Computed values

With PBE0-D3(BJ)//ωB97X-D3(BJ), we obtain for the product complex of the gas-phase reaction Si(CH3)3(OCH3) + Si(OH)(OSiH3)3 → Si(CH3)3(OSi(OSiH3)3) + CH3OH (singlet; second reactant: a molecular model of a lone silanol; surface modeled: silica) (remark: not checked against measurements) a ΔH(298 K) relative to separated reactants of -56.4 kJ/mol.